DFT results

a bilayer of MoSSe (S-Mo-Se from the bottom) on MoSSe (Se-Mo-S from the bottom) in AbA BcB stacking, at +2% biaxial strain, sites lettered from the bottom, anions in capitals
functional: optB86b-vdW
remark: not checked against measurements
energy of the valence band top measured from the vacuum level above: -4.766 eV
EC − E_vac,top: -4.172 eV

Co(iPr-amd)2 adsorbed on Si-terminated CoSi2(111) precovered with 2.0 N(CH3)2 per nm², 1.49 nm² cell, iPr-amd: N,N'-diisopropylacetamidinate
functional: r2SCAN+rVV10//rev-vdW-DF2
remark: the same calculation in rev-vdW-DF2 missed its lab check on clean surfaces; may be bound too weakly, as this method favours another spin
adsorbate binding energy (negative = attractive): -0.99 eV

aminated monoclinic HfO₂(001) with 3.8 bridging NH₂ and 3.8 bridging OH per nm², band of the antisymmetric deformation of CH3 bonded to Si (6 modes per cell) at the reacting site after the step N-H* + SiMe3(NMe2) → N-SiMe3* + HNMe2, 1.1 nm² cell
functional: DFT (PBEsol)
remark: not checked against measurements; the product may have lower forms
absolute IR intensity A per cell (E-field perpendicular to the surface): 6.8 km/mol

Ge(110) with a full layer of H, one on each top Ge atom, etch step (*Ge)(*GeH)2GeH + F(g) → (*Ge)(*GeH)2Ge• + HF(g) (F• taking H), 1.36 nm² cell
functional: HSE06-D3(BJ)//r2SCAN+rVV10
remark: this method missed its lab check on barriers; a lower path may exist; no saddle was found; semilocal DFT tends to lower or remove radicals' barriers
overall barrier including desorption (largest rise from any state to a later one): 0.19 eV

product complex of the gas-phase ligand exchange Rh(hfac)(CO)2 + AlH(CH3)2 → RhH(CO)2 + Al(hfac)(CH3)2, singlet; hfac: hexafluoroacetylacetonate
functional: PW6B95-D3(BJ)//ωB97X-D3(BJ)
remark: not checked against measurements
ΔH_298 with respect to the isolated reactants: -214.9 kJ mol⁻¹

vapor-phase ligand metathesis of Ir(CH₂CHCH₂)(CO)₃ with Zn(C₂H₅)₂ giving Ir(C₂H₅)(CO)₃ and Zn(CH₂CHCH₂)(C₂H₅)
functional: PW6B95-D3(BJ)//ωB97X-D3(BJ)
remark: not checked against measurements; DFT didn't confirm the whole path; the saddle lies below the separated products; part of the path wasn't followed, so the barrier may be higher
enthalpy barrier at 298 K for the singlet channel relative to the free reactants: 4.2 kJ mol⁻¹

GaN, Mg-S pair (MgGa–SN), in its lowest form at each charge
functional: DD-r2SCAN
remark: not checked against measurements
relaxation volume in charge state 0: 14.1 Å³
dE_f/dε for biaxial strain in the (001) plane, tension positive, q = 0: -323 meV/%
formation energy change per unit tensile strain under [100] uniaxial stress, defect charge 0: -109 meV/%

rutile SnO₂, In-for-Sn substitution (InSn), charge +1, spin 1, about C2v symmetry, nucleus: In with 6 O at 2.06 to 2.31 Å, part of the defect, 2.3 Å from the atom with the most spin
functional: r2SCAN on HSE06 geometries
remark: the isotropic part lacks core polarization
indium-115 isotropic HFC constant: -46.6 MHz
¹¹⁵In dipolar hyperfine coupling T (A∥ = A_iso + 2T): -1.01 MHz

polar orthorhombic (Pca21) HfO₂ with Sc on 6.25% of the cation sites and Mo on 3.12% of the cation sites, stress-free, one quasi-random Hf29Sc2MoO64 cell, uniform polarization reversal with oxygen crossing the cation planes, through Pbcm
functional: DFT-LDA
remark: the same calculation in r2SCAN+rVV10 missed its lab check; real films switch at far lower fields
intrinsic Ec from the steepest slope of the path (forward): 18.9 MV/cm
ideal coercive field from the steepest point of the switching energy profile, backward: 18.6 MV/cm

adsorbate-free InSb(110), neutral Si atom on In's site, 1.80 nm² cell
functional: r2SCAN+rVV10
remark: this method missed its lab check
ΔE_seg(L6→L1, the top layer), negative for favourable segregation: -0.50 eV
segregation energy from the sixth atomic layer to the second atomic layer, negative if favourable: -0.21 eV
ΔE_seg(L6→L3), negative for favourable segregation: -0.13 eV
segregation energy from the sixth to the fourth atomic layer, negative if favourable: -0.01 eV

an extra Ca atom in amorphous Si2N2O, charge +2, Fermi level at mid-gap, mean over cells' lowest sites
functional: r2SCAN+rVV10 on r2SCAN geometries
remark: not checked against measurements; a learned potential made the glass; the guest binds to a flaw of the glass in some cells
heat of solution relative to bulk Ca: -1.84 eV
solution energy relative to a free Ca atom: -4.08 eV

AlN in the P63mc structure containing 6.7×10²⁰ tellurium impurities per cubic centimeter on 1.39% of the nitrogen lattice positions, periodic array of neutral dopants, at the undoped r2SCAN lattice, site symmetry m, no spin-orbit coupling
functional: LAK on r2SCAN geometries
remark: not checked against measurements
shift of the lowest minority-spin VBM-derived level upon doping: -0.102 eV
minority-spin spectral weight of the lowest level of the split valence band edge: 79 %
change in energy with doping of the next-to-lowest level split from the top of the valence band, for minority spin: 0.570 eV
minority-spin spectral weight carried by the second-lowest level arising from the splitting of the valence band maximum (VBM): 16 %